the gas-phase ion-pair formation e⁻ + SiMe(OEt)2 → SiMe(OEt)⁺ + OEt⁻ + e⁻ was studied in ωB97M-V//ωB97X-D3(BJ) (remark: not checked against measurements), where its 0 K thermochemical limit for the reaction equals 9.41 eV.
the gas-phase dissociative electron attachment e⁻ + Si(NH2)(OMe) → Si(OMe) + NH2⁻ was studied in ωB97M-V//ωB97X-D3(BJ) (remark: not checked against measurements), where its 0 K thermochemical limit for the reaction equals 3.85 eV.
the gas-phase dissociative ionization e⁻ + Al(MeCp)Me2 → Al(MeCp)Me⁺ + CH3 + 2 e⁻ was studied in B2GP-PLYP-D3(BJ)//ωB97X-D3(BJ) (remark: not checked against measurements), where its 0 K thermochemical limit for the reaction equals 8.13 eV.
Within B2GP-PLYP-D3(BJ)//ωB97X-D3(BJ), the gas-phase dissociative electron attachment e⁻ + GeMe(OH)3 → GeMe(OH)2 + OH⁻ (remark: not checked against measurements) is found to have a 0 K thermochemical limit for the reaction of 2.83 eV.
the gas-phase ion-pair dissociation e⁻ + CH₂CHO → C₂H₃⁺ + O⁻ + e⁻ (parent molecule: vinoxy radical) was studied in B2GP-PLYP-D3(BJ)//ωB97X-D3(BJ) (remark: not checked against measurements), where its 0 K thermochemical limit for the reaction equals 12.57 eV.
the gas-phase dissociative ionization e⁻ + GaCl2(StBu) → GaCl2⁺ + StBu + 2 e⁻ was studied in PBE0-D3(BJ)//ωB97X-D3(BJ) (remark: not checked against measurements), where its 0 K thermochemical limit for the reaction equals 11.46 eV.
Within r²SCAN-D4//ωB97X-D3(BJ), the gas-phase dissociative electron attachment e⁻ + tBuCOOH → CH3C(CH2)(CH3)C(O)OH + H⁻ (parent molecule: pivalic acid) (remark: not checked against measurements) is found to have a 0 K thermochemical limit for the reaction of 3.42 eV.
the gas-phase ion-pair dissociation e⁻ + CFCl₂I → CFClI⁺ + Cl⁻ + e⁻ was studied in ωB97M-V//ωB97X-D3(BJ) (remark: not checked against measurements), where its 0 K thermochemical limit for the reaction equals 7.45 eV.
Within r²SCAN-D4//ωB97X-D3(BJ), dissociative electron capture by gaseous TiCl₄(CO) to form the TiCl₄⁻ anion and neutral CO (remark: not checked against measurements) is found to have a 0 K thermochemical limit for the reaction of -2.42 eV.
dissociative electron ionisation of an isolated CCl molecule (products: C, Cl⁺, 2 e⁻) was studied in ωB97M-V//ωB97X-D3(BJ) (remark: not checked against measurements), where its 0 K thermochemical limit for the reaction equals 17.17 eV.
the gas-phase reaction e + GeCl₂(CO) → CO⁺ + GeCl₂ + 2e was studied in r²SCAN-D4//ωB97X-D3(BJ) (remark: not checked against measurements), where its 0 K thermochemical limit for the reaction equals 13.97 eV.
Within r²SCAN-D4//ωB97X-D3(BJ), the gas-phase dipolar dissociation e⁻ + OsO → Os⁺ + O⁻ + e⁻ (remark: not checked against measurements; a ground state's spin is unsure; lacks the spin-orbit correction) is found to have a 0 K thermochemical limit for the reaction of 12.31 eV.